Calculated properties

the gas-phase protolysis Co(acac)2 + CH3CH(CH3)OH → Co(CH3CH(CH3)O)(acac) + Hacac, Hacac: acetylacetone (enol), acac: acetylacetonate
functional: ωB97X-D3(BJ)
length of the newly formed Co–O bond in the first product: 1.78 Å
Mayer bond index for the Co-O bond formed in the first product: 0.93
Hirshfeld stockholder charge on the first product's cobalt atom: 0.45 e
r(H–O) for the bond formed in the second product: 1.01 Å
Mayer bond order between the newly bonded H and O atoms in the second product: 0.86